formula, space group, case, functional, result
KBa7Ni9Ru3Zn4GeAs15, "Pmm2, No. 25", -, r2SCAN, maximum atomic magnetic moment μ_max 0.34 μB; magnitude of the spin polarisation of the Fermi-level density of states 2 %
potassium auride, "Pm-3m, No. 221", -, r2SCAN+rVV10, mean atomic volume 28.7 A^3/atom
dysprosium oxychloride, "P4/nmm, No. 129", -, r2SCAN, mean atomic volume 16.7 A^3/atom
Rb17Na6InAl8F48, "R3m, No. 160", -, r2SCAN, hole polaron level above the VBM 4.38 eV; energy gain upon hole self-trapping 2.15 eV
(1 1 1) Pr2Tm3Ru2 surface, "C2/c, No. 15", -, r2SCAN, workfunction 2.78 eV
Y2HfN3, P-3m1, -, "r2SCAN, for its lowest face", specific surface energy 1.30 J/m²; work function 1.62 eV
Ra2Ba2O(O2)3, Pmma, (401) surface, band alignment in G0W0 (on r2SCAN's bands), ionisation energy of the most stable surface (G₀W₀) 4.75 eV; EA (G0W0) 0.00 eV
CsSr2LaRu4Ir4Si4As4, P4mm, -, r2SCAN, compression modulus 85 GPa
CsTh2Te3, "P-3m1, No. 164", -, r2SCAN, mass density 7.15 g/cm³; energy relative to competing phases -12 meV atom⁻¹; cohesive energy of the solid 4.60 eV atom⁻¹; density of states at the Fermi energy 0.48 per eV per atom
Mn3ZnB4, "Pmmm, No. 47", -, r2SCAN, mass density 6.26 g/cm³; energy relative to competing phases 52 meV atom⁻¹; cohesive energy of the solid 4.80 eV atom⁻¹; density of states at the Fermi energy 0.26 per eV per atom
YAgPd6O8, "Pm-3, No. 200", -, r2SCAN, compression modulus 188 GPa
Y2HgSe2S2, "P-3m1, No. 164", -, HSE06, calculated band-gap energy 2.67 eV